In2O8PV (Amm2, #38) was studied in rev-vdW-DF2, where its CBM effective mass equals 0.50 m0.
Al2Ga3N5 (I-4m2, #119) (+2% strain applied along the [100] axis) was studied in GGA-PBE, where its unit cell dimension c equals 22.14 Å, its calculated density equals 4.839 g/cm3, its average nearest-neighbor distance equals 1.942 Å, its smallest first-neighbour distance of aluminum equals 1.912 Å, its largest Al–ligand distance in the first coordination shell equals 1.931 Å and its ⟨ε⊥⟩ equals -0.510 %.
N4PbSi2 (Pm, #6) was studied in GGA-PBEsol, where its calculated band gap equals 0.78 eV.
AsBrMn2 (P3m1, #156) was studied in DFT-LDA (remark: doubtful: it relaxed to a cell whose proportions differ from the given one's by over 8%), where its enthalpy of formation equals 0.02 eV/atom.